DFT results

r2SCAN with half a core hole gives a hydroxyl's O at interstitial H (charge +1) in amorphous 2:2:1 indium-gallium-zinc oxide (remark: such values missed their lab check; a learned potential made the glass; some sites include a lasting rearrangement of the glass) a centroid of the O K-edge absorption (over 528 to 548 eV, with 1 eV broadening, calibrated to ZnO's measured peak, mean over the 3 sites where it's bonded to 2 In and 1 Ga) of 539.99 eV, a centroid of the O K-edge absorption (over 528 to 548 eV, with 1 eV broadening, calibrated to ZnO's measured peak, mean over the 4 sites where it's bonded to 2 In and 1 Zn) of 539.99 eV, a centroid of the O K-edge absorption (over 528 to 548 eV, with 1 eV broadening, calibrated to ZnO's measured peak, mean over the 4 sites where it's bonded to 3 In) of 539.85 eV, a centroid of the O K-edge absorption (over 528 to 548 eV, with 1 eV broadening, calibrated to ZnO's measured peak, mean over the 5 sites where it's bonded to 1 In and 1 Ga) of 540.47 eV, a centroid of the O K-edge absorption (over 528 to 548 eV, with 1 eV broadening, calibrated to ZnO's measured peak, mean over the 4 sites where it's bonded to 1 In, 1 Ga and 1 Zn) of 540.08 eV and a centroid of the O K-edge absorption (over 528 to 548 eV, with 1 eV broadening, calibrated to ZnO's measured peak, mean over the 3 sites where it's bonded to 1 In and 1 Zn) of 539.83 eV.